First-principles data

## Hf2 Ir2 Rh5 Sb7 Ta4 (P1), He interstitial defect (He_i)
r2SCAN meta-GGA results
remark: in a cell of 20 atoms
ΔV on adding one He atom: 2.4 Å^3